We ran DFT (PBEsol) on ordered Hf₀.₂₅Zr₀.₇₅O₂ (Amm2, no. 38) (remark: doubtful: it includes the strain energy of another functional's geometry) and found that its formation energy is -3.52 eV per atom.